Relaxed structures from a DFT study of interstitial H in amorphous In-Sn-Zn oxide (In:Sn:Zn = 1:1:1)

They can include metastable forms and reference structures, such as a clean host or a free molecule. Learned potentials proposed many of the starting structures, and made any amorphous part.

A periodic cell (HIn20O90Sn20Zn20, charge +1), relaxed in r2SCAN:
151
Lattice="12.3963 0 0 0 12.3963 0 0 0 12.3963" pbc="T T T"
O 11.415 1.232 0.043
Sn 8.928 8.149 0.014
O 7.297 1.317 0.116
O 3.679 4.939 0.112
O 1.663 2.72 0.242
Sn 5.572 8.775 0.2
H 4.607 5.018 0.434
O 9.122 6.248 0.505
O 7.62 9.591 0.533
O 6.446 4.394 0.632
O 0.508 7.408 0.563
O 11.784 5.045 0.735
O 5.166 10.63 0.65
O 4.367 1.825 0.825
Zn 9.931 4.414 0.922
In 7.852 11.654 0.996
O 12.117 10.235 1.129
Zn 6.144 2.563 1.221
O 3.042 11.918 1.348
In 2.494 7.68 1.369
O 9.544 2.411 1.499
Sn 0.955 4.1 1.551
In 7.405 5.81 1.685
Zn 1.385 10.992 1.653
O 9.933 11.864 1.745
O 4.614 7.812 1.757
O 9.966 8.329 1.918
Zn 11.564 6.917 1.951
In 11.183 1.279 2.243
O 1.943 5.782 2.175
In 2.878 1.369 2.353
O 0.871 0.343 2.601
O 2.248 9.398 2.566
In 4.571 11.068 2.62
O 6.55 11.984 2.572
O 12.098 3.129 2.709
O 2.493 3.339 2.714
In 10.662 10.172 2.727
O 8.903 4.784 2.864
O 7.026 7.449 2.864
Zn 8.448 2.932 3.045
O 6.429 2.713 3.176
O 4.979 5.36 3.45
Zn 8.686 8.167 3.536
Sn 5.169 7.436 3.645
O 4.292 0.546 3.791
Sn 2.968 5.013 3.79
O 11.603 6.491 3.767
O 8.992 10.022 4.025
Sn 6.489 0.847 4.113
O 4.755 9.561 4.074
O 8.484 1.4 4.22
O 3.168 7.186 4.194
O 11.199 0.889 4.32
O 11.917 10.554 4.296
Zn 0.286 3.204 4.535
In 10.06 5.45 4.594
Sn 2.56 9.119 4.573
Sn 0.598 12.296 4.568
In 5.74 3.944 4.938
O 2.269 11.085 4.925
O 1.321 4.854 4.957
O 8.841 7.057 5.112
O 1.425 1.688 5.183
O 10.63 3.517 5.227
O 3.685 3.676 5.226
O 0.819 8.483 5.401
Zn 3.551 1.587 5.545
Zn 0.444 6.561 5.457
O 6.875 11.744 5.54
O 5.527 7.248 5.598
Sn 9.867 1.579 5.708
O 5.659 1.874 5.669
Sn 8.697 10.519 5.908
O 7.181 4.96 6.023
In 5.48 10.161 6.114
Sn 12.056 9.892 6.248
O 7.315 9.166 6.329
Sn 7.358 7.062 6.457
O 3.59 9.264 6.48
O 0.198 11.834 6.511
O 11.371 5.872 6.641
Zn 2.486 4.594 6.735
O 9.448 12.178 6.669
O 10.224 9.507 6.841
O 8.29 2.154 6.931
Zn 11.582 3.809 7.031
Zn 2.534 10.943 7.029
O 1.949 6.566 7.117
O 2.883 0.526 7.166
O 11.166 1.784 7.249
In 6.56 0.957 7.344
In 0.849 1.383 7.326
In 4.053 7.166 7.272
O 4.316 5.027 7.534
O 1.093 3.523 7.614
In 8.213 4.085 7.618
O 5.429 11.47 7.838
O 0.941 9.772 7.854
O 8.533 6.402 7.987
O 6.105 7.527 8.058
O 10.141 4.19 8.307
O 5.027 2.082 8.392
Sn 10.472 6.216 8.416
In 1.197 7.755 8.74
In 9.635 0.226 8.755
O 11.323 8.007 8.771
O 8.504 10.509 8.818
In 3.81 0.461 9.072
Sn 5.06 4.002 9.081
O 7.491 0.538 9.218
O 0.739 0.591 9.232
O 3.327 7.776 9.166
O 7.075 4.095 9.287
O 2.856 10.965 9.339
Zn 1.291 4.259 9.409
Sn 9.98 9.348 9.426
In 6.589 10.946 9.547
O 11.102 11.052 9.514
Sn 0.802 10.988 9.602
Sn 6.654 7.369 9.95
O 3.181 4.079 10.015
O 10.055 1.698 10.089
Zn 10.574 3.668 10.169
O 5.372 5.838 10.225
O 1.314 6.102 10.199
Zn 3.46 9.371 10.248
O 10.844 5.712 10.296
O 8.563 8.007 10.278
O 0.086 3.211 10.459
O 1.058 9.166 10.459
O 5.738 9.189 10.457
O 5.216 12.216 10.617
Zn 6.462 1.364 10.669
In 3.376 6.286 10.74
O 2.823 1.295 10.845
O 5.426 2.989 10.933
Sn 0.692 1.45 11.135
Zn 7.201 4.194 11.254
Zn 12.251 6.059 11.509
O 10.444 9.257 11.499
O 0.661 11.797 11.517
O 9.089 3.678 11.601
O 9.064 12.018 11.633
Sn 3.557 2.986 11.754
O 3.586 8.167 11.88
Sn 9.305 1.679 11.961
Zn 0.014 8.965 12.03
O 6.781 7.247 12.091
In 11.005 11.45 12.146
Zn 4.173 12.265 12.215

A periodic cell (HIn20O90Sn20Zn20, charge +1), relaxed in HSE06:
151
Lattice="12.3963 0 0 0 12.3963 0 0 0 12.3963" pbc="T T T"
O 11.431 1.235 0.038
Sn 8.908 8.156 0.039
O 7.319 1.311 0.101
O 3.7 4.936 0.092
O 1.661 2.762 0.207
Sn 5.549 8.773 0.203
H 4.628 5.008 0.402
O 9.101 6.262 0.509
O 7.621 9.6 0.55
O 6.462 4.39 0.633
O 0.522 7.409 0.562
O 11.802 5.044 0.742
O 5.152 10.613 0.661
O 4.354 1.824 0.813
Zn 9.939 4.418 0.909
In 7.893 11.652 1.01
O 12.131 10.248 1.13
Zn 6.143 2.555 1.215
In 2.498 7.663 1.385
O 3.059 11.911 1.388
O 9.562 2.392 1.493
Sn 0.968 4.092 1.548
In 7.409 5.8 1.69
Zn 1.4 10.974 1.727
O 4.608 7.82 1.766
O 9.957 11.864 1.758
O 9.966 8.334 1.925
Zn 11.575 6.918 1.951
In 11.197 1.278 2.248
O 1.965 5.759 2.168
In 2.897 1.359 2.371
O 0.881 0.346 2.62
O 2.219 9.355 2.586
In 4.617 11.084 2.627
O 6.572 12.015 2.555
O 12.123 3.116 2.696
O 2.506 3.327 2.706
In 10.67 10.166 2.726
O 8.907 4.777 2.848
O 7.012 7.425 2.868
Zn 8.47 2.918 3.041
O 6.445 2.707 3.179
O 4.971 5.363 3.471
Zn 8.666 8.176 3.538
Sn 5.161 7.433 3.649
O 4.316 0.547 3.788
Sn 2.975 4.999 3.787
O 11.598 6.484 3.767
O 8.988 10.035 4.005
Sn 6.509 0.851 4.118
O 4.756 9.569 4.061
O 8.491 1.4 4.239
O 3.175 7.189 4.194
O 11.195 0.903 4.326
O 11.916 10.571 4.286
Zn 0.283 3.201 4.53
In 10.052 5.452 4.57
Sn 2.567 9.118 4.579
Sn 0.589 12.308 4.578
In 5.746 3.936 4.931
O 1.335 4.856 4.946
O 2.249 11.075 4.925
O 8.82 7.034 5.097
O 1.43 1.682 5.181
O 10.609 3.536 5.205
O 3.699 3.683 5.226
Zn 0.442 6.567 5.447
O 0.822 8.498 5.393
O 6.88 11.731 5.507
Zn 3.557 1.593 5.553
O 5.538 7.293 5.601
Sn 9.863 1.589 5.73
O 5.67 1.869 5.664
Sn 8.71 10.542 5.877
O 7.14 4.973 6.041
In 5.502 10.146 6.095
Sn 12.065 9.903 6.23
O 7.344 9.184 6.336
Sn 7.361 7.075 6.459
O 3.607 9.274 6.466
O 0.199 11.835 6.508
Zn 2.486 4.615 6.737
O 11.393 5.879 6.665
O 9.405 12.195 6.712
O 10.233 9.537 6.772
O 8.268 2.179 6.915
Zn 11.578 3.83 7.02
Zn 2.539 10.946 7.024
O 1.969 6.593 7.114
O 2.881 0.536 7.175
O 11.208 1.831 7.189
In 6.555 0.97 7.348
In 0.855 1.395 7.322
In 4.067 7.176 7.287
O 1.105 3.53 7.611
In 8.191 4.098 7.613
O 4.308 5.042 7.561
O 0.922 9.767 7.849
O 5.44 11.466 7.804
O 8.541 6.408 7.963
O 6.12 7.539 8.066
O 10.113 4.198 8.288
O 5.023 2.083 8.401
Sn 10.465 6.214 8.41
In 1.196 7.755 8.728
In 9.564 0.127 8.827
O 11.284 8.013 8.77
O 8.504 10.488 8.912
In 3.79 0.471 9.077
Sn 5.056 4.003 9.087
O 7.451 0.508 9.215
O 0.726 0.586 9.216
O 3.321 7.782 9.168
O 7.06 4.095 9.282
O 2.831 10.977 9.328
Zn 1.295 4.252 9.413
Sn 9.971 9.32 9.5
In 6.542 10.933 9.523
O 11.093 11.017 9.525
Sn 0.781 10.991 9.579
O 3.19 4.081 10.018
Sn 6.636 7.392 9.965
O 10.012 1.662 10.074
Zn 10.564 3.64 10.129
O 5.372 5.855 10.216
O 1.327 6.109 10.19
O 10.871 5.694 10.265
O 8.551 7.981 10.309
Zn 3.372 9.367 10.271
O 0.075 3.183 10.429
O 1.056 9.176 10.446
O 5.741 9.195 10.467
O 5.182 12.206 10.607
Zn 6.44 1.344 10.68
In 3.381 6.287 10.73
O 2.804 1.313 10.834
O 5.419 2.987 10.932
Sn 0.692 1.446 11.115
Zn 7.216 4.18 11.252
Zn 12.26 6.045 11.501
O 10.437 9.237 11.533
O 0.649 11.803 11.484
O 9.108 3.661 11.597
Sn 3.553 2.99 11.748
O 9.101 12.018 11.661
O 3.578 8.157 11.891
Sn 9.323 1.674 11.963
Zn 0.03 8.973 12.039
O 6.758 7.268 12.099
In 11.033 11.464 12.17
Zn 4.173 12.259 12.233

A periodic cell (HIn20O90Sn20Zn20, net moment 1 μB), relaxed in r2SCAN:
151
Lattice="12.3963 0 0 0 12.3963 0 0 0 12.3963" pbc="T T T"
O 11.405 1.156 0.012
O 2.776 4.741 0.006
Sn 8.991 8.083 0.044
O 7.329 1.276 0.107
Sn 5.625 8.767 0.234
O 1.676 2.303 0.378
O 9.137 6.176 0.496
O 0.577 7.383 0.528
O 7.688 9.523 0.557
O 4.386 1.723 0.727
O 6.623 4.268 0.653
O 11.887 5.021 0.722
O 5.351 10.658 0.702
Zn 10.019 4.391 0.89
In 7.846 11.606 0.974
O 12.145 10.199 1.12
Zn 6.107 2.512 1.216
Sn 1.214 4.116 1.343
In 2.536 7.638 1.416
O 3.082 11.817 1.364
O 9.612 2.411 1.491
In 7.414 5.768 1.696
Zn 1.413 10.911 1.703
O 9.945 11.84 1.716
O 4.65 7.885 1.812
O 10.017 8.279 1.923
Zn 11.737 6.805 1.968
In 11.29 1.318 2.196
In 2.835 1.357 2.231
O 1.901 5.843 2.318
O 0.903 0.273 2.591
O 12.339 3.115 2.574
O 2.705 3.38 2.608
O 2.227 9.335 2.614
O 6.623 11.984 2.612
In 10.671 10.153 2.704
In 4.645 11.098 2.651
O 8.931 4.773 2.88
O 7.067 7.42 2.873
Zn 8.473 2.917 3.001
O 6.454 2.708 3.172
O 5.034 5.372 3.485
Zn 8.743 8.132 3.521
O 4.306 0.578 3.747
Sn 5.223 7.437 3.683
Sn 3.01 4.998 3.802
O 11.606 6.518 3.799
O 9.002 10.004 4.009
Sn 6.526 0.863 4.121
O 4.794 9.581 4.098
O 8.512 1.417 4.234
O 11.229 0.898 4.276
O 3.243 7.183 4.254
O 11.93 10.548 4.274
Zn 0.324 3.225 4.437
In 10.063 5.444 4.582
Sn 2.599 9.095 4.605
Sn 0.617 12.29 4.561
O 2.288 11.063 4.949
In 5.78 3.94 4.958
O 1.365 4.826 4.98
O 1.452 1.683 5.134
O 8.877 7.063 5.125
O 10.684 3.522 5.159
O 3.724 3.664 5.233
Zn 0.481 6.538 5.424
O 0.843 8.462 5.4
Zn 3.561 1.585 5.461
O 5.587 7.291 5.64
O 6.909 11.744 5.55
Sn 9.909 1.586 5.697
O 5.69 1.866 5.677
Sn 8.722 10.525 5.887
O 7.226 4.956 6.038
In 5.514 10.15 6.126
Sn 12.06 9.875 6.211
O 7.354 9.175 6.377
Sn 7.41 7.064 6.487
O 3.624 9.254 6.505
O 0.216 11.82 6.5
Zn 2.548 4.591 6.748
O 11.451 5.857 6.665
O 9.471 12.183 6.681
O 10.233 9.496 6.804
O 8.331 2.166 6.943
Zn 11.642 3.816 6.972
Zn 2.561 10.939 7.03
O 2.92 0.556 7.126
O 2.039 6.564 7.1
O 11.245 1.821 7.172
In 6.612 0.951 7.345
In 0.898 1.383 7.298
In 4.109 7.176 7.339
O 4.404 5.033 7.509
O 1.145 3.508 7.604
In 8.247 4.088 7.653
O 0.903 9.729 7.826
O 5.455 11.467 7.84
O 8.611 6.374 7.962
O 6.161 7.485 8.117
O 10.201 4.149 8.296
O 5.127 2.088 8.421
Sn 10.532 6.171 8.431
In 1.21 7.74 8.676
In 9.611 0.134 8.798
O 11.322 7.985 8.776
O 8.503 10.467 8.845
In 3.853 0.461 9.021
Sn 5.089 4.024 9.099
O 7.493 0.515 9.242
O 0.662 0.574 9.198
O 3.313 7.817 9.229
O 2.823 10.954 9.157
O 7.104 4.217 9.331
Zn 1.303 4.205 9.399
Sn 9.961 9.281 9.455
Sn 0.769 10.973 9.538
O 11.085 10.985 9.501
In 6.584 10.912 9.562
O 3.208 4.044 9.924
Sn 6.624 7.316 10.033
O 10.096 1.64 10.067
O 1.248 6.087 10.073
Zn 10.64 3.608 10.153
O 10.83 5.675 10.319
O 5.265 5.841 10.281
O 8.561 7.943 10.315
O 1.093 9.16 10.429
Zn 3.282 9.367 10.375
O 5.794 9.162 10.522
O 0.157 3.201 10.564
O 5.222 12.21 10.6
O 2.811 1.302 10.707
Zn 6.436 1.368 10.687
In 3.257 6.209 10.794
O 5.413 3.016 10.954
Sn 0.704 1.374 11.132
Zn 7.287 4.154 11.277
Zn 12.281 6.022 11.482
O 10.482 9.199 11.502
H 3.29 10.631 11.466
O 0.658 11.73 11.466
O 9.176 3.619 11.572
O 9.07 11.963 11.598
Sn 3.501 2.942 11.717
O 3.603 8.07 11.932
Sn 9.334 1.628 11.954
Zn 0.067 8.945 12.019
O 6.779 7.185 12.148
In 11.006 11.396 12.148
Zn 4.146 12.094 12.171

A periodic cell (HIn20O90Sn20Zn20, net moment 1 μB), relaxed in HSE06:
151
Lattice="12.3963 0 0 0 12.3963 0 0 0 12.3963" pbc="T T T"
O 11.43 1.158 0.009
O 2.794 4.707 0.001
O 7.366 1.282 0.096
Sn 8.943 8.133 0.078
Sn 5.589 8.765 0.218
O 1.701 2.272 0.364
O 9.127 6.221 0.483
O 0.638 7.369 0.519
O 7.619 9.596 0.472
O 6.651 4.284 0.65
O 4.396 1.738 0.725
O 11.947 4.984 0.715
O 5.222 10.608 0.707
Zn 10.027 4.436 0.866
In 7.902 11.632 0.991
O 12.139 10.199 1.136
Zn 6.126 2.527 1.206
Sn 1.26 4.052 1.315
In 2.577 7.638 1.406
O 3.071 11.841 1.385
O 9.643 2.411 1.485
In 7.44 5.783 1.683
Zn 1.412 10.909 1.744
O 9.964 11.861 1.734
O 4.652 7.856 1.808
O 9.83 8.421 1.928
Zn 12.099 6.587 2.059
In 11.308 1.327 2.199
In 2.848 1.351 2.243
O 1.874 5.826 2.304
O 0.897 0.282 2.61
O 12.381 3.103 2.566
O 2.73 3.373 2.603
O 2.225 9.311 2.613
O 6.609 12.004 2.573
In 10.652 10.163 2.723
In 4.638 11.101 2.656
O 8.948 4.774 2.852
O 7.032 7.386 2.89
Zn 8.496 2.91 2.994
O 6.473 2.703 3.174
O 4.991 5.365 3.51
Zn 8.672 8.191 3.54
O 4.317 0.574 3.743
Sn 5.197 7.422 3.684
Sn 2.992 4.984 3.808
O 11.613 6.546 3.825
O 8.986 10.056 4.042
Sn 6.536 0.857 4.112
O 4.783 9.58 4.087
O 8.516 1.407 4.235
O 3.225 7.187 4.24
O 11.231 0.932 4.285
O 11.916 10.567 4.277
Zn 0.309 3.207 4.443
In 10.054 5.466 4.543
Sn 2.599 9.101 4.6
Sn 0.603 12.3 4.568
In 5.77 3.924 4.947
O 2.266 11.059 4.931
O 1.36 4.823 4.971
O 1.455 1.671 5.145
O 10.658 3.554 5.144
O 8.848 7.053 5.109
O 3.719 3.663 5.238
O 0.846 8.487 5.397
Zn 3.561 1.575 5.47
Zn 0.492 6.548 5.472
O 6.896 11.743 5.535
O 5.582 7.323 5.637
Sn 9.897 1.6 5.707
O 5.694 1.857 5.66
Sn 8.723 10.547 5.911
O 7.176 4.969 6.045
In 5.521 10.141 6.11
Sn 12.069 9.888 6.207
O 7.362 9.189 6.392
Sn 7.4 7.069 6.483
O 3.63 9.266 6.49
O 0.22 11.819 6.498
O 11.469 5.868 6.703
O 9.428 12.21 6.729
Zn 2.545 4.589 6.752
O 10.247 9.53 6.778
O 8.304 2.2 6.902
Zn 11.633 3.836 6.968
Zn 2.549 10.938 7.02
O 2.911 0.54 7.146
O 11.272 1.855 7.12
O 2.037 6.579 7.09
In 6.613 0.961 7.335
In 0.896 1.381 7.308
In 4.11 7.169 7.333
O 4.389 5.036 7.534
O 1.151 3.501 7.609
In 8.232 4.105 7.632
O 0.905 9.73 7.832
O 5.455 11.461 7.822
O 8.612 6.373 7.938
O 6.165 7.475 8.116
O 10.174 4.157 8.282
O 5.123 2.082 8.414
Sn 10.517 6.171 8.434
In 1.213 7.732 8.683
O 11.289 7.985 8.783
In 9.573 0.071 8.863
O 8.503 10.447 8.909
In 3.859 0.451 9.023
Sn 5.1 4.014 9.096
O 0.656 0.549 9.196
O 7.475 0.491 9.222
O 3.316 7.776 9.209
O 2.815 10.956 9.223
O 7.102 4.186 9.314
Zn 1.322 4.188 9.408
Sn 9.957 9.263 9.514
In 6.557 10.903 9.54
Sn 0.758 10.954 9.544
O 11.082 10.958 9.515
O 3.235 4.045 9.931
Sn 6.613 7.34 10.033
O 10.068 1.627 10.058
Zn 10.648 3.585 10.12
O 1.28 6.079 10.071
O 10.872 5.65 10.293
O 5.293 5.841 10.281
O 8.544 7.937 10.332
Zn 3.288 9.33 10.341
O 1.066 9.144 10.431
O 5.76 9.164 10.498
O 0.169 3.167 10.552
O 5.214 12.195 10.597
O 2.812 1.318 10.683
Zn 6.445 1.347 10.687
In 3.282 6.195 10.781
O 5.424 3.005 10.947
Sn 0.72 1.355 11.12
Zn 7.309 4.154 11.267
H 3.133 10.707 11.409
Zn 12.307 6.004 11.472
O 10.463 9.193 11.532
O 0.659 11.724 11.46
O 9.202 3.619 11.572
O 9.12 11.982 11.621
Sn 3.522 2.928 11.7
O 3.611 8.055 11.92
Sn 9.369 1.639 11.96
Zn 0.049 8.927 12.049
O 6.765 7.221 12.149
In 11.033 11.405 12.179
Zn 4.192 12.149 12.217

A periodic cell (HIn20O90Sn20Zn20, charge +1), relaxed in r2SCAN:
151
Lattice="12.3963 0 0 0 12.3963 0 0 0 12.3963" pbc="T T T"
O 11.37 1.19 0.02
O 2.855 4.779 0.031
Sn 8.977 8.184 0.009
O 7.277 1.365 0.09
Sn 5.568 8.77 0.216
O 1.652 2.357 0.37
O 9.186 6.264 0.484
O 0.522 7.432 0.538
O 7.621 9.586 0.515
H 5.566 4.855 0.553
O 4.355 1.798 0.749
O 6.437 4.456 0.709
O 11.874 5.046 0.704
O 5.198 10.631 0.689
Zn 10.037 4.418 0.94
In 7.83 11.64 1.006
O 12.097 10.23 1.141
Zn 6.097 2.446 1.249
Sn 1.191 4.156 1.341
O 3.034 11.894 1.317
In 2.501 7.683 1.394
O 9.585 2.432 1.519
In 7.543 5.929 1.727
Zn 1.378 10.962 1.654
O 4.624 7.81 1.78
O 9.907 11.879 1.751
O 9.936 8.365 1.932
Zn 11.692 6.868 1.974
In 11.281 1.344 2.196
In 2.798 1.393 2.242
O 1.869 5.88 2.3
O 0.878 0.311 2.597
O 12.298 3.159 2.571
O 2.656 3.409 2.618
O 2.268 9.409 2.587
In 4.535 11.089 2.64
O 6.534 12.015 2.579
In 10.635 10.203 2.752
O 8.931 4.789 2.856
O 7.035 7.505 2.916
Zn 8.447 2.936 3.029
O 6.43 2.72 3.152
O 4.985 5.374 3.457
Zn 8.697 8.23 3.605
Sn 5.172 7.445 3.678
O 4.27 0.591 3.761
Sn 2.964 5.033 3.801
O 11.575 6.547 3.795
Sn 6.471 0.861 4.13
O 4.755 9.576 4.096
O 9.037 10.05 4.14
O 8.457 1.438 4.241
O 3.189 7.204 4.246
O 11.227 0.923 4.274
O 11.946 10.564 4.285
Zn 0.314 3.236 4.428
In 10.067 5.464 4.62
Sn 2.566 9.123 4.597
Sn 0.616 12.304 4.564
O 2.289 11.094 4.947
In 5.723 3.966 4.955
O 1.321 4.846 4.976
O 8.828 7.041 5.124
O 1.42 1.703 5.165
O 10.658 3.513 5.198
O 3.674 3.675 5.228
Zn 0.455 6.564 5.447
O 0.82 8.488 5.407
Zn 3.532 1.593 5.481
O 5.514 7.165 5.627
O 6.867 11.77 5.592
Sn 9.888 1.568 5.659
O 5.677 1.896 5.693
O 7.221 4.916 6.018
Sn 8.669 10.474 6.05
In 5.456 10.188 6.125
O 7.245 9.11 6.223
Sn 12.044 9.903 6.223
Sn 7.348 7.026 6.475
O 3.588 9.262 6.509
O 0.207 11.844 6.506
O 11.382 5.876 6.646
O 9.513 12.157 6.626
Zn 2.492 4.588 6.738
O 10.247 9.454 6.875
O 8.373 2.109 7.007
Zn 11.598 3.822 6.995
O 1.97 6.557 7.092
Zn 2.531 10.947 7.051
O 2.897 0.557 7.16
In 6.605 0.926 7.348
In 0.873 1.388 7.318
O 11.154 1.757 7.251
In 4.059 7.156 7.298
O 4.357 5.008 7.505
O 1.081 3.511 7.606
In 8.248 4.069 7.628
O 0.904 9.764 7.839
O 5.412 11.472 7.866
O 8.562 6.376 7.969
O 6.114 7.467 8.102
O 10.184 4.17 8.316
Sn 10.486 6.204 8.432
O 5.168 2.049 8.517
In 9.774 0.451 8.632
O 8.358 10.3 8.569
In 1.18 7.747 8.691
O 11.312 7.992 8.821
In 3.849 0.424 9.047
Sn 5.064 4.026 9.088
O 7.578 0.478 9.214
O 0.624 0.593 9.219
O 3.298 7.741 9.194
O 7.074 4.191 9.278
Sn 9.926 9.36 9.336
O 2.806 10.965 9.307
Zn 1.27 4.226 9.401
O 11.011 11.084 9.419
In 6.617 10.921 9.553
Sn 0.733 10.985 9.563
O 3.187 4.039 9.916
Sn 6.617 7.348 10.01
O 10.039 1.789 10.125
O 1.225 6.093 10.095
Zn 10.61 3.701 10.221
O 10.786 5.705 10.33
O 5.294 5.831 10.332
O 8.538 8.012 10.301
Zn 3.322 9.344 10.277
O 1.061 9.172 10.436
O 5.743 9.174 10.499
Zn 6.437 1.396 10.588
O 0.138 3.221 10.572
O 5.247 12.209 10.619
O 2.805 1.294 10.734
In 3.25 6.232 10.788
O 5.43 3.079 11.002
Sn 0.677 1.394 11.149
Zn 7.237 4.147 11.219
O 10.447 9.3 11.446
Zn 12.244 6.083 11.483
O 0.602 11.746 11.484
O 9.015 12.026 11.643
Sn 3.467 2.959 11.701
O 9.053 3.698 11.675
O 3.561 8.147 11.903
Sn 9.288 1.678 11.988
Zn 0.017 8.992 12.016
O 6.776 7.209 12.16
In 10.948 11.428 12.168
Zn 4.217 12.236 12.22

A periodic cell (HIn20O90Sn20Zn20, charge +1), relaxed in HSE06:
151
Lattice="12.3963 0 0 0 12.3963 0 0 0 12.3963" pbc="T T T"
O 11.399 1.183 0.007
O 2.855 4.744 0.026
O 7.336 1.359 0.092
Sn 8.893 8.183 0.055
Sn 5.54 8.773 0.213
O 1.681 2.321 0.351
O 7.549 9.648 0.427
H 5.62 4.85 0.479
O 9.121 6.256 0.483
O 0.604 7.388 0.517
O 4.368 1.792 0.74
O 6.475 4.45 0.683
O 11.937 5.003 0.705
O 5.08 10.588 0.688
Zn 10.044 4.454 0.874
In 7.895 11.649 1.009
O 12.096 10.213 1.141
Zn 6.117 2.43 1.247
Sn 1.25 4.084 1.316
In 2.542 7.679 1.378
O 3.021 11.903 1.362
O 9.628 2.457 1.493
Zn 1.375 10.946 1.71
O 9.938 11.892 1.741
In 7.542 5.891 1.774
O 4.617 7.801 1.782
O 9.725 8.489 1.921
Zn 12.11 6.596 2.075
In 11.294 1.351 2.199
In 2.807 1.382 2.26
O 1.842 5.858 2.296
O 6.544 12.052 2.526
O 0.859 0.307 2.609
O 12.365 3.13 2.56
O 2.711 3.405 2.603
O 2.22 9.354 2.593
In 4.566 11.118 2.64
In 10.625 10.191 2.733
O 8.931 4.79 2.879
O 6.988 7.472 2.913
Zn 8.515 2.917 3.046
O 6.473 2.726 3.15
O 4.959 5.387 3.499
Zn 8.629 8.266 3.579
O 4.29 0.595 3.741
Sn 5.143 7.45 3.682
Sn 2.954 5.016 3.813
O 11.584 6.591 3.827
Sn 6.498 0.865 4.111
O 4.743 9.595 4.073
O 8.969 10.111 4.077
O 8.483 1.398 4.238
O 11.207 0.962 4.288
O 3.178 7.207 4.256
O 11.88 10.587 4.295
Zn 0.279 3.219 4.441
In 10.058 5.513 4.606
Sn 2.557 9.134 4.59
Sn 0.573 12.317 4.569
In 5.728 3.948 4.942
O 2.243 11.091 4.916
O 1.318 4.843 4.966
O 10.614 3.562 5.144
O 8.803 7.082 5.105
O 1.429 1.688 5.152
O 3.682 3.687 5.236
O 0.815 8.52 5.407
Zn 3.523 1.588 5.475
Zn 0.472 6.577 5.488
O 6.853 11.762 5.536
O 5.538 7.338 5.633
Sn 9.87 1.604 5.712
O 5.663 1.886 5.655
O 7.142 4.992 6.022
Sn 8.691 10.562 5.952
In 5.481 10.166 6.111
Sn 12.04 9.914 6.229
O 7.319 9.206 6.406
Sn 7.356 7.087 6.482
O 3.593 9.294 6.487
O 0.197 11.841 6.501
Zn 2.493 4.599 6.746
O 11.388 5.882 6.661
O 9.401 12.228 6.741
O 10.223 9.553 6.831
O 8.272 2.212 6.89
Zn 11.594 3.837 6.969
Zn 2.507 10.956 7.017
O 11.229 1.855 7.144
O 1.97 6.591 7.086
O 2.884 0.543 7.161
In 6.582 0.978 7.335
In 0.864 1.389 7.32
In 4.06 7.176 7.293
O 4.335 5.046 7.534
O 1.104 3.513 7.609
In 8.209 4.123 7.594
O 0.9 9.767 7.848
O 5.433 11.48 7.837
O 8.577 6.391 7.931
O 6.119 7.459 8.113
O 10.14 4.175 8.278
Sn 10.48 6.188 8.426
O 5.107 2.082 8.466
In 1.188 7.755 8.701
O 11.274 7.989 8.789
In 9.566 0.117 8.866
O 8.488 10.481 8.903
In 3.838 0.429 9.032
Sn 5.06 4.032 9.083
O 7.462 0.518 9.219
O 0.661 0.556 9.214
O 3.3 7.732 9.182
O 7.056 4.213 9.258
O 2.826 10.955 9.335
Zn 1.285 4.203 9.404
Sn 9.948 9.297 9.488
O 11.072 10.996 9.54
In 6.551 10.928 9.552
Sn 0.772 10.96 9.587
O 3.206 4.038 9.934
Sn 6.585 7.356 10.022
O 10.01 1.688 10.073
Zn 10.618 3.613 10.119
O 1.252 6.083 10.079
O 10.834 5.656 10.29
O 5.29 5.835 10.342
O 8.509 7.971 10.317
Zn 3.38 9.328 10.257
O 1.041 9.145 10.446
O 0.139 3.175 10.549
O 5.704 9.177 10.474
O 5.207 12.205 10.623
O 2.816 1.302 10.717
Zn 6.411 1.376 10.657
In 3.253 6.219 10.775
O 5.443 3.076 10.991
Sn 0.702 1.37 11.129
Zn 7.287 4.134 11.188
Zn 12.27 6.037 11.465
O 10.423 9.225 11.521
O 0.644 11.746 11.497
O 9.108 3.666 11.614
O 9.079 12.026 11.638
Sn 3.493 2.942 11.693
O 3.581 8.108 11.891
Sn 9.344 1.672 11.975
Zn 0.006 8.945 12.049
O 6.752 7.243 12.157
In 11.001 11.425 12.172
Zn 4.165 12.217 12.223
